At the Boltzmann transport in two models of scattering (r2SCAN's bands fitted to HSE06's, with spin-orbit coupling) level, trigonal CuScTe2 (P3m1, trigonal) (temperature: 600, bands: hse06, doping: 20) shows a two-signed Seebeck coefficient at 600 K of 0 μV/K. According to DFT (r2SCAN), tetragonal SmH3 (samarium(III) hydride) (I4/mmm, tetragonal) (temperature: 600, doping: 20) (remark: 4f levels left out) has a two-signed Seebeck coefficient at 600 K of -66 μV/K and a ratio of the best axis's power factor to that of a mix of grains, with electrons of 1.54.